At the r2SCAN+rVV10 level, Ba2CeUS6 [P21/c] shows a cell volume per atom of 28.3 Å³/atom.
At the r²SCAN level, Y$_4$MgRh [#216] shows an elastic constant C$_{11}$ of 86.3 GPa, an elastic constant C$_{12}$ of 38.7 GPa and an elastic constant C$_{44}$ of 23.0 GPa.
At the r²SCAN level, Cu$_3$NiSe$_4$ [#215] shows a cell volume per atom of 20.5 Å³/atom.
According to r²SCAN, Sc$_2$Ir$_6$P [#225] has a scandium 3d density of states at the Fermi energy per eV per scandium atom of 0.084, an iridium 5d density of states at the Fermi energy per eV per iridium atom of 0.55 and a phosphorus 3p density of states at the Fermi energy per eV per phosphorus atom of 0.051.
According to r²SCAN, V$_5$Mo$_4$Co [#123] has a density of electronic states at ε$_F$ of 0.77 per eV per atom.
According to r2SCAN+rVV10, BaSiP$_2$ [#15] has an energy above the convex hull of 0.0 meV per atom, a cohesive energy of the solid of 4.43 eV per atom and a crystallographic density D$_x$ of 3.85 g/cm³.
At the r²SCAN level, Sr$_3$Pd$_4$Zn$_2$ [#12] shows an optical dielectric constant (real part, 633 nm) of -4.0 and an imaginary part of the relative permittivity at 633 nm of 8.9.
According to r²SCAN, Bi3AuO7 [C2221] has a mean atoms-in-molecules (AIM) basin volume for Bi of 17.5 Å3, a mean atoms-in-molecules (AIM) basin volume for Au of 13.1 Å3 and a mean atoms-in-molecules (AIM) basin volume for O of 13.5 Å3.
According to r2SCAN+U, NaLaFeWO6 [P21] has a hole eff. mass (b direction) of 2.2 m_0.
At the r²SCAN level, ZrNb$_3$Ru$_4$ [#47] shows a Zr magnetic moment of -0.04 μB.
At the r2SCAN+U level, Sr10FeRu4O20 [I4/m] shows a number of electrons in occupied 3d states per Fe atom of 5.7, a barycentre of the filled part of the Fe 3d band referenced to the Fermi energy of -6.63 eV, a number of electrons in occupied 4d states per Ru atom of 5.8, a barycentre of the filled part of the Ru 4d band referenced to the Fermi energy of -4.30 eV, a number of electrons in occupied 2p states per O atom of 5.1 and a barycentre of the filled part of the O 2p band referenced to the Fermi energy of -3.67 eV.
At the r²SCAN level, Ba$_2$Ag$_{15}$Sn$_2$ [#166] shows a formation energy of -0.10 eV per atom.